First-principles data

Q: What does DFT-HSE06 give for the (100) face of SrAg$_2$SbAs in P4/nmm, No. 129 (t$_{film}$ = 11.5 Å)?
A: The calculated VBM–CBM gap is 0.00 eV.